DFT results

amorphous InGaZnO4 with a low mass density of 4.75 g cm⁻³, Zn atom (bonded to 4 O at 1.90 to 2.00 Å), pristine, quenched model 3; r2SCAN with semicore states (remark: such values missed their lab check; a learned potential made the glass); C_Q(⁶⁷Zn) 27.0 MHz